According to optPBE-vdW, Cu2HgSnTe3Se (Cm) has an E_mix (ref. Cu2HgSnTe4 and Cu2HgSnSe4, both I-42m) of 5.606 meV/atom.